Within LC-ωPBE-D3(BJ)/SMD//B3LYP-D4, the hydrolytic cleavage of the Si–N bond of Si(NH₂)₂-NH in the cyclic silicon nitride cluster Si(NH₂)₂NH(SiH₂NH) by aqueous acid (H₃O⁺) (3 additional explicit water molecules, 1 M etchant, associative mechanism) (remark: this method missed its lab check; the change with temperature is unreliable; probably overstates the barrier, as another protonated group would leave first; ωB97M-V's Si-N barriers are far below those from measured etch rates) is found to have a log10(k_Eyring/s⁻¹) per bond at 80 °C with 1 mol/L etchant of 10.2 and a log10(k_Eyring/s⁻¹) per bond at 160 °C with 1 mol/L etchant of 9.3.
Within r2SCAN-D4/SMD//B3LYP-D4, the aqueous cleavage of the Si-O bond of Si(OH)3-OCH3 (a cluster model of deposited SiO2) by water (3 additional explicit water molecules, pure water, associative mechanism) (remark: this method missed its lab check; the change with temperature is unreliable) is found to have a lg(k/s⁻¹) per bond from Eyring theory in pure H2O at 80 °C of 0.3 and a lg(k/s⁻¹) per bond from Eyring theory in pure H2O at 160 °C of 0.9.
Within r2SCAN-D4/SMD//B3LYP-D4, the cleavage by aqueous HF of the Si–O bond in the PSG cluster model SiF₃-OPO(OH)₂ (3 additional explicit water molecules, 1 M etchant, associative mechanism) (remark: this method missed its lab check; the change with temperature is unreliable) is found to have a log10(k_Eyring/s⁻¹) per bond at 80 °C with 1 mol/L etchant of 7.4.
water attack that cleaves the Ta–N bond of the oxidized tantalum nitride surface model TaO(OH)₂-NHTaO(OH)₂ in an aqueous medium (model with 3 extra explicit waters, bond hydrolysis in pure water) was studied in LC-ωPBE-D3(BJ)/SMD//B3LYP-D4 (remark: this method missed its lab check; the change with temperature is unreliable; the metal has fewer neighbors than in many solids, so may react far more easily than its film; the metal may hold too few waters; ωB97M-V's barriers on metals are below measured ones; forms with a further bridge, which can be much lower, were left out), where its lg(k/s⁻¹) per bond from Eyring theory in pure H2O at 80 °C equals 5.9 and its lg(k/s⁻¹) per bond from Eyring theory in pure H2O at 160 °C equals 7.3.
Ta–O bond cleavage in TaO(OH)₂-OTaO(OH)₂ (a cluster model of Ta₂O₅) by OH⁻ in aqueous solution (1 M etchant, +3 explicit H2O, hydrolytic cleavage) was studied in LC-ωPBE-D3(BJ)/SMD//B3LYP-D4 (remark: this method missed its lab check; the change with temperature is unreliable; the metal has fewer neighbors than in many solids, so may react far more easily than its film; the metal may hold too few waters; ωB97M-V's barriers on metals are below measured ones; forms with a further bridge, which can be much lower, were left out), where its log10(k_Eyring/s⁻¹) per bond at 80 °C with 1 mol/L etchant equals 1.0.
Within LC-ωPBE-D3(BJ)/SMD//B3LYP-D4, Si–Ge bond cleavage in SiH₂(OH)-Ge(GeH₃)₃ (a cluster model of SiGe) by HF₂⁻ in aqueous solution (3 additional explicit water molecules, 1 M etchant, associative mechanism) (remark: this method missed its lab check; the change with temperature is unreliable; ωB97M-V's barriers for Ge and SiGe are far above those from measured etch rates) is found to have a log10(k_Eyring/s⁻¹) per bond at 80 °C with 1 mol/L etchant of 2.2.
Within r2SCAN-D4/SMD//B3LYP-D4, Si–C bond cleavage by aqueous OH⁻ in the low-k organosilicate cluster model Si(CH₃)₃-CH₃ (extra explicit H2O: 3, etchant: 1 mol/L, pathway: direct, no adduct) (remark: this method missed its lab check; the change with temperature is unreliable; B3LYP-D4 and ωB97M-V disagree, so the saddle may be misplaced) is found to have a log10(k_Eyring/s⁻¹) per bond at 80 °C with 1 mol/L etchant of -14.2.
Within DLPNO-CCSD(T)/CBS//B3LYP-D4 plus ωB97M-V/SMD solvation, the aqueous cleavage of the Si-O bond of Si(OH)3-OH by NH2OH (by its O) (3 additional explicit water molecules, 1 M etchant, associative mechanism) (remark: this method missed its lab check; the change with temperature is unreliable) is found to have a log10(k_Eyring/s⁻¹) per bond at 80 °C with 1 mol/L etchant of -0.4.
Within LC-ωPBE-D3(BJ)/SMD//B3LYP-D4, the aqueous cleavage of the Si-N bond of Si(NHSiH3)2F-NHSiH3 (a cluster model of silicon nitride) by water (helped by NH4⁺) (3 additional explicit water molecules, 1 M etchant, associative mechanism) (remark: this method missed its lab check; the change with temperature is unreliable; ωB97M-V's Si-N barriers are far below those from measured etch rates) is found to have a log10(k_Eyring/s⁻¹) per bond at 80 °C with 1 mol/L etchant of 1.1.
Within PBE0-D3(BJ)/SMD//B3LYP-D4, the H₂O₂-induced oxidation in water of the Ge–Sn linkage in a GeH₃–SnH₃ cluster representing GeSn (+3 explicit H2O, 1 M etchant, 1-step oxidation) (remark: this method missed its lab check; the change with temperature is unreliable) is found to have a log10(k_Eyring/s⁻¹) per bond at 80 °C with 1 mol/L etchant of -10.4.
the aqueous cleavage of the Al-O bond of [Al(OH)3-OSi(OH)3]⁻ (a cluster model of a silicate of Al) by water (model with 3 extra explicit waters, bond hydrolysis in pure water) was studied in PBE0-D3(BJ)/SMD//B3LYP-D4 (remark: this method missed its lab check; the change with temperature is unreliable; the metal has fewer neighbors than in many solids, so may react far more easily than its film; the metal may hold too few waters; ωB97M-V's barriers on metals are below measured ones; forms with a further bridge, which can be much lower, were left out), where its lg(k/s⁻¹) per bond from Eyring theory in pure H2O at 80 °C equals 2.3 and its lg(k/s⁻¹) per bond from Eyring theory in pure H2O at 160 °C equals 2.3.
the Si–Si bond-breaking reaction in H2O solution between the OH⁻ anion and an edge SiH₂-Si unit of the H-saturated Si10 cage representing a silicon (100) facet (3 additional explicit water molecules, 1 M etchant, associative mechanism) was studied in r2SCAN-D4/SMD//B3LYP-D4 (remark: this method missed its lab check; the change with temperature is unreliable), where its log10(k_Eyring/s⁻¹) per bond at 80 °C with 1 mol/L etchant equals 3.5.
aqueous-phase Si–F bond breaking induced by the OH⁻ ion in SiH(SiH₃)₂–F (model cluster for halogen-etched silicon) (3 additional explicit water molecules, 1 M etchant, associative mechanism) was studied in PBE0-D3(BJ)/SMD//B3LYP-D4 (remark: this method missed its lab check; the change with temperature is unreliable; rough, as its top isn't a saddle), where its log10(k_Eyring/s⁻¹) per bond at 80 °C with 1 mol/L etchant equals 5.8.
Within PBE0-D3(BJ)/SMD//B3LYP-D4, the breaking of the Si-N bond in a cluster model of SiCN, Si(NH₂)₃-NHSi(CH₃)₃, by HF with H₃O⁺ participation in the aqueous phase (3 more waters included explicitly, 1 mol dm⁻³ etchant with its components already associated, proceeds associatively) (remark: this method missed its lab check; the change with temperature is unreliable; probably overstates the barrier, as another protonated group would leave first; ωB97M-V's Si-N barriers are far below those from measured etch rates) is found to have a lg(k/s⁻¹) per bond from Eyring theory at 80 °C and c(preassociated etchant) = 1 mol/L of 4.2.
the H₃PO₄-aided reaction of Si(NH₂)F₂-NH₂ (SiN cluster model) with liquid water to break the Si-N bond (3 additional explicit water molecules, 1 M etchant, associative mechanism) was studied in r2SCAN-D4/SMD//B3LYP-D4 (remark: this method missed its lab check; the change with temperature is unreliable; ωB97M-V's Si-N barriers are far below those from measured etch rates), where its log10(k_Eyring/s⁻¹) per bond at 80 °C with 1 mol/L etchant equals 3.8 and its log10(k_Eyring/s⁻¹) per bond at 160 °C with 1 mol/L etchant equals 5.8.
the cleavage of the Si–N bond in the silicon nitride model cluster Si(NHSiH₃)₂(OH)-NHSiH₃ by aqueous HF₂⁻ in the presence of NH₄⁺ (3 more waters included explicitly, 1 mol dm⁻³ etchant with its components already associated, proceeds associatively) was studied in ωB97M-V/C-PCM//B3LYP-D4 (remark: this method missed its lab check; the change with temperature is unreliable; ωB97M-V's Si-N barriers are far below those from measured etch rates), where its lg(k/s⁻¹) per bond from Eyring theory at 80 °C and c(preassociated etchant) = 1 mol/L equals 1.5.